Calculated properties

r²SCAN predicts that LiVO3 (R3c) has a largest coupling of a longitudinal thickness vibration of 38.8 %, a largest longitudinal piezoelectric strain coefficient of 92.3 pC/N, a largest longitudinal piezoelectric stress coefficient of 3.74 C/m², a largest transverse coefficient e31,f of a clamped film of 6.17 C/m², a largest longitudinal piezoelectric voltage coefficient of 166.0 mV m/N and a largest harvesting figure e31,f²/ε of 77.5 GPa.
r²SCAN predicts that orthorhombic MgSiN2 (Pna21) has a largest coupling of a longitudinal thickness vibration of 6.8 %, a largest longitudinal piezoelectric strain coefficient of 5.9 pC/N, a largest longitudinal piezoelectric stress coefficient of 1.43 C/m², a largest transverse coefficient e31,f of a clamped film of 1.28 C/m², a largest longitudinal piezoelectric voltage coefficient of 61.8 mV m/N and a largest harvesting figure e31,f²/ε of 18.6 GPa.